DFT results

## Ba3Be3As2PH3 (space group R3)
PET-OMAD-S (machine-learned potential) results
volume: 18 Å^3/atom

## Mg3SSeTe (space group Imm2)
BLYP+D3(BJ) results
volume: 26 Å^3/atom

## BaBiCuS3 (space group Cmcm)
r2SCAN meta-GGA results
volume: 24 Å^3/atom

## ZrTi2W (space group P4/mmm)
DFT (PBEsol) results
volume: 17 Å^3/atom

## Hf3TaTi4 (space group P4/mmm)
DFT (PBEsol) results
volume: 19 Å^3/atom

## CsZnCdBO3Cl2 (space group R3), at 0.5 GPa
DFT (PBEsol) results
volume: 24 Å^3/atom

## ordered K0.25Rb0.75LiTe (space group I4mm), -0.5% biaxial strain in the (001) plane
DFT-LDA results
volume: 29 Å^3/atom

## Co4CuIn3 (space group P4/mmm)
PET-OMat-S (machine-learned potential) results
volume: 14 Å^3/atom

## ordered LiIn0.5Ga0.5SeTe (space group Aem2)
PET-OMAD-S+D3(BJ) (machine-learned potential) results
volume: 26 Å^3/atom

## Mg2AgAlS4 (space group I-4)
SOGGA11 results
volume: 23 Å^3/atom

## MgHg2Te3 (space group Cc)
TM results
volume: 34 Å^3/atom

## ordered HfTiCdAl0.5Ga0.5 (space group Pmm2)
DFT (PBEsol) results
volume: 18 Å^3/atom